At the r2SCAN+SOC level, a (100) slab of Au<sub>2</sub>Sn (space group No. 139) (slab thickness = 13.0 Å) (remark: doubtful: it includes the strain energy of another functional's geometry) shows a γ<sub>surf</sub> of 0.73 J/m². According to PBEsol, a (010) slab of Ba<sub>2</sub>PtAs<sub>2</sub> (space group No. 12) (slab thickness = 4.3 Å) has a γ<sub>surf</sub> of 0.68 J/m². At the PET-MAD-S 1.6 (machine-learned potential) level, a (10-11) slab of Nb<sub>3</sub>N<sub>2</sub> (space group No. 167) (slab thickness = 8.7 Å) shows a γ<sub>surf</sub> of 2.71 J/m². According to MACE-MPA-0+D3(BJ) (machine-learned potential), a (100) slab of ScAgSe<sub>2</sub> (space group No. 19) (slab thickness = 6.0 Å) has a γ<sub>surf</sub> of 0.85 J/m².